r2SCAN+rVV10 run on Na2OsO4 (P-62m) finished: energy of formation = -1.55 eV/atom
DFT (r2SCAN) run on pyrochlore Y2V2O7 finished: density = 5.21 g/cm³, energy above competing phases = 49 meV/atom, cohesive energy = 6.65 eV/atom, states at Fermi level = 0.09 per eV per atom
DFT (r2SCAN) run on Li4Sr3Ge2N6 (C2/m), (111) surface finished: surface energy = 0.92 J/m2
PET-MAD, on structures that it relaxed and DFT didn't run on full-Heusler Rh2MnSn, (1 1 0) face (remark: on (110), next to Mn and Rh) finished: energy of H2's fragments side by side by a learned potential, which relaxed the structures = -1.45 eV
r2SCAN+rVV10 run on zinc-blende CdTe (F-43m), (211) surface finished: surface energy = 0.50 J/m2
r2SCAN+rVV10 run on Ba5Sb2O2 (#123) finished: bulk modulus = 42 GPa
DFT (r2SCAN) run on FePd4 (#87), (3 1 0) face finished: surface energy = 1.72 J/m2
DFT (r2SCAN) run on MgCl6 (P-1), (010) surface finished: surface energy = 0.03 J/m2